DFT results

HfTiO4 (Pmc21), neutral Hf interstitial, 24-atom cell by LDA+U → net μ_spin per cell 0.000 Bohr magnetons, maximum site-projected spin moment 0.696 Bohr magnetons
corundum-type diindium trioxide (R-3c, No. 167) by DFT-PBE → calculated largest eigenvalue gap in the neighborhood of the Fermi level 1.196 eV, calculated occupied-unoccupied gap 1.196 eV [experiment: band gap 3.0 eV (corundum type, approximate)]
TiPd4Te6Se4 (P3m1, No. 156) by r2SCAN+rVV10 → density of states within about 0.4 eV of the Fermi energy 0.455 states/eV per atom
TiSi (titanium monosilicide), (110) surface slab, around 7 Å in thickness by DFT (LDA) → work function φ 4.67 eV